First-principles data

| compound | space group | system | theory | distance from gold to the furthest atom in its first coordination sphere [angstrom] | mean lateral strain ε_lat [%] |
|---|---|---|---|---|---|
| Au₂O₃ | No. 43 | +2.4% uniaxial strain along [001] | DFT-PBEsol | 2.064 | -0.632 |